DFT results

Formula & Symmetry & Functional & Lowest optical phonon at the zone centre (negative if imaginary) [cm⁻¹] \\
\hline
tetragonal SnPt2Au & #123 & r²SCAN & 50.46 \\